First-principles data

When tris(acetylacetonato)ruthenium adsorbed on a full inhibitor layer of acetic acid (bound by AcOH + OH* → C2H3O2* + H2O; 3.4 per nm²) on a-SiO2 slab with 4.1 surface OH per nm² (A = 1.45 nm², P = 10 Pa) is calculated with transition-state theory on optB88-vdW//r2SCAN+rVV10 (remark: not checked against measurements; crowded by its periodic images; one patch of a glass that a learned potential made; the slab has a lower form; with estimated vibrations), the lg θ_eq for molecular adsorption at 250 °C, with no reactions considered is -0.2.
We ran transition-state theory on optB88-vdW//r2SCAN+rVV10 on tetrakis(dimethylamido)hafnium adsorbed on a full inhibitor layer of methanesulfonic acid (bound by MeSO3H → CH3SO3* + ½ H2; 6.1 per nm²), less one molecule per cell, on clean W(110) (A = 1.48 nm², P = 10 Pa) (remark: not checked against measurements; its electronic state is in doubt; with estimated vibrations) and found that its lg θ_eq for molecular adsorption at 250 °C, with no reactions considered is -6.8.